[PBEsol on rescaled r2SCAN geometries] W (Im-3m), interstitial chlorine (Cl_i), ground-state site, Cl–W coordination number 4, chlorine uptake from HCl with H2 evolution (remark: not checked against measurements): solution energy (without zero-point energy) = 8.72 eV, solution energy (with zero-point energy from r2SCAN) = 8.75 eV
[PBEsol on r2SCAN geometries] TaB2 (P6/mmm), interstitial cobalt (Co_i) (remark: not checked against measurements; it pushes an atom of B off its site): solution energy (against bulk Co) = 4.03 eV
[PBEsol on rescaled RPBE geometries] Co (Fm-3m), interstitial N, ferromagnetic, most stable site, N next to 6 Co, N taken from NH3 with release of H2 (remark: the same calculation in RPBE missed its lab check on heats of solution): solution energy (without zero-point energy) = 0.94 eV, solution energy (with zero-point energy from RPBE) = 0.52 eV
[r²SCAN] TiSi2 (Fddd), substitutional silver on the silicon site (Ag_Si) (remark: not checked against measurements): solution energy (against bulk Ag and bulk Si) = 2.40 eV
[RPBE on r2SCAN geometries] Ta4N5 (I4/m), substitutional aluminum on the tantalum site (Al_Ta) (remark: not checked against measurements): solution energy (against bulk Al and bulk Ta) = 0.48 eV
[optB86b-vdW on r2SCAN geometries] NiSi (Pnma), substitutional tungsten on the silicon site (W_Si), chemical potentials bounded by the elemental phases or spontaneous vacancy formation, competing compounds not considered (remark: not checked against measurements): solution energy (Ni-rich, W from bulk W) = 2.15 eV, solution energy (Si-rich, W from bulk W) = 3.13 eV
[PBEsol on r2SCAN geometries] W2C (P-31m), substitutional cobalt on the tungsten site (Co_W) (remark: not checked against measurements): solution energy (against bulk Co and bulk W) = 0.76 eV
[RPBE on r2SCAN geometries] Mo2N (I41/amd), interstitial Si (remark: not checked against measurements; the host's order may not be its lowest; the perfect host can distort, which makes this less sure; the ideal crystal is unstable in this method; a lower, rearranged form of the interstitial may be missing; a lower, disordered structure isn't counted): solution energy (against bulk Si) = 2.99 eV
[PBE0-D3(BJ) on r2SCAN+rVV10 geometries] hydrogenated amorphous silicon nitride (SiN:H) with 20% H (modelled as Si44N62H26), one Ne atom, at one cell's lowest site, centred 2.65 Å from the nearest atom of the undisturbed glass, closest contact Ne to H 2.65 Å (remark: not checked against measurements; the glass is a bond-switching model): solution energy (from the free gas, negative if bound) = -0.10 eV
[r²SCAN] Cd dissolved interstitially in a-SiCN:H with 39% H, charge 0 e, most stable site in each amorphous cell, cell-averaged (remark: not checked against measurements; the glass is a bond-switching model): solution energy (against bulk Cd) = 0.93 eV, solution energy (against a free Cd atom) = -0.14 eV
[r²SCAN] Ta4N3 (I4/mmm), substitutional nickel on the tantalum site (Ni_Ta), chemically ordered alloy, lowest inequivalent site, X-rich limits defined by the pure elements or by vacancies becoming spontaneous, ignoring other phases (remark: not checked against measurements): solution energy (Ta-rich, Ni from bulk Ni) = 1.02 eV, solution energy (N-rich, Ni from bulk Ni) = 0.73 eV
[PBEsol on r2SCAN geometries] RuAl (Pm-3m), substitutional zinc on the aluminum site (Zn_Al), chemical potentials bounded by the elemental phases or spontaneous vacancy formation, competing compounds not considered (remark: not checked against measurements): solution energy (Ru-rich, Zn from bulk Zn) = 0.38 eV, solution energy (Al-rich, Zn from bulk Zn) = 1.63 eV